{"formula": "TiRh2Te4", "sg": "C2/m, No. 12", "case": "(101) slab", "xc": "RPBE", "adsorption energy of CO by RPBE [eV]": -0.59}
{"formula": "ordered fcc (L1_2) Rh3Ta at a degree of Ta richness of 0.8", "xc": "DFT-PBE", "mean surface energy [J/m²]": 2.46, "spread of the work function [meV]": 349, "mean surface stress [N/m]": 1.61}